With PBEsol, we obtain for randomly distributed Cu vacancies in copper dialuminide (space group I4/mcm) (2.9 per 100 lattice sites, or 9% of the Cu sites) a typical spacing from one copper atom to the closest other copper atom of 2.40 Å, a typical d_NN(Cu→Al) of 2.53 Å and a typical spacing from one aluminum atom to the closest other aluminum atom of 2.71 Å.